First-principles data

[r2SCAN with HSE06 band edges] zincblende BP, Ba-on-B substitution (remark: this method missed its lab check): (1−/0) CTL above the VBM = 1.23 eV, (1−/0) CTL below the CBM = 0.73 eV
[HSE06 hybrid DFT] alpha-AlF₃, O interstitial defect (remark: a lower state may be missing; a charge may not be stable; the host's gap may be too narrow; this method missed its lab check): (1−/0) CTL above the VBM = 6.23 eV, (1−/0) CTL below the CBM = 4.32 eV
[HSE06 hybrid DFT] diamond cubic Si, substitutional Zn paired with an O interstitial defect, net spin 1 μB at charge -1 and 0 μB at charge -2 (remark: the pair isn't bound at some charges): (2−/1−) CTL above the VBM = 0.97 eV, (2−/1−) CTL below the CBM = 0.17 eV
[r2SCAN+rVV10] Cu interstitial inside the layer of free-standing monolayer 1T-PtSe₂ (remark: the same atoms are lower as another defect; such values missed their lab check): (0/1+) CTL above the VBM = 0.11 eV, (0/1+) CTL below the CBM = 1.46 eV, Fermi-level position of the +1/0 charge-state transition, with the vacuum level as zero = -5.84 eV, (1−/0) CTL above the VBM = 1.01 eV, (1−/0) CTL below the CBM = 0.57 eV, Fermi-level position of the 0/-1 charge-state transition, with the vacuum level as zero = -4.94 eV